Computed values

DFT (r2SCAN) gives LaMg2In2 (space group I4/mmm) an interband ε2 (0.5 eV) of 43, an interband ε2 (0.75 eV) of 46, an interband ε2 (1 eV) of 34, an interband ε2 (1.25 eV) of 33, an interband ε2 (1.5 eV) of 23 and an interband ε2 (2 eV) of 20.
DFT (r2SCAN) predicts that LaAuGa2 (space group Cmcm) has an interband ε2 (3 eV) of 12 and an interband ε2 (5 eV) of 8.1.
DFT (r2SCAN) gives Sc3RhIn2 (space group Cmmm) an interband ε2 (0.5 eV) of 69, an interband ε2 (0.75 eV) of 47, an interband ε2 (1 eV) of 29, an interband ε2 (1.25 eV) of 22, an interband ε2 (1.5 eV) of 19 and an interband ε2 (2 eV) of 16.
DFT (r2SCAN) gives LaPd2In5 (space group Immm) an interband ε2 (0.5 eV) of 41, an interband ε2 (0.75 eV) of 37, an interband ε2 (1 eV) of 40, an interband ε2 (1.25 eV) of 33, an interband ε2 (1.5 eV) of 32 and an interband ε2 (2 eV) of 25.
DFT (r2SCAN) gives ScNiRuP2 (space group I-4m2) an interband ε2 (0.5 eV) of 48, an interband ε2 (0.75 eV) of 39, an interband ε2 (1 eV) of 37, an interband ε2 (1.25 eV) of 31, an interband ε2 (1.5 eV) of 23 and an interband ε2 (2 eV) of 18.
DFT (r2SCAN) gives MgZn4Ga (space group F-43m) an interband ε2 (3 eV) of 7.6 and an interband ε2 (5 eV) of 1.5.
DFT (r2SCAN) gives Ca3MnAl3Si2 (space group P-62m) an interband ε2 (0.5 eV) of 23, an interband ε2 (0.75 eV) of 22, an interband ε2 (1 eV) of 21, an interband ε2 (1.25 eV) of 21, an interband ε2 (1.5 eV) of 24 and an interband ε2 (2 eV) of 19.
DFT (r2SCAN) gives Y6CoIn2 (space group Fm-3m) an interband ε2 (3 eV) of 14 and an interband ε2 (5 eV) of 8.0.
DFT (r2SCAN) predicts that HfZrTiPd4P4 (space group Pm) has an interband ε2 (0.5 eV) of 20, an interband ε2 (0.75 eV) of 28, an interband ε2 (1 eV) of 29, an interband ε2 (1.25 eV) of 25, an interband ε2 (1.5 eV) of 26 and an interband ε2 (2 eV) of 23.
DFT (r2SCAN) predicts that Zr2PtGe (space group P21/m) has an interband ε2 (3 eV) of 13 and an interband ε2 (5 eV) of 12.
DFT (r2SCAN) gives YSc2As3 (space group P-3m1) an interband ε2 (0.5 eV) of 2.7, an interband ε2 (0.75 eV) of 0.41, an interband ε2 (1 eV) of 2.9, an interband ε2 (1.25 eV) of 15, an interband ε2 (1.5 eV) of 15 and an interband ε2 (2 eV) of 13.
DFT (r2SCAN) gives Pd4Zn3 (space group R-3) an interband ε2 (0.5 eV) of 61, an interband ε2 (0.75 eV) of 54, an interband ε2 (1 eV) of 32, an interband ε2 (1.25 eV) of 25, an interband ε2 (1.5 eV) of 19 and an interband ε2 (2 eV) of 14.